{"formula": "Mo2C", "sg": "Pbcn", "case": "dissolved Be, rich limits set by the pure elements or spontaneous vacancies, ignoring other compounds", "xc": "DFT-r2SCAN", "remark": "this method missed its lab check", "equilibrium activation energy Q for diffusion via Mo vacancies in the Mo-rich limit, measured from its lowest-energy site [eV]": 4.65, "equilibrium activation energy for diffusion by the Mo vacancy mechanism, relative to its most stable site (C-rich limit) [eV]": 4.40}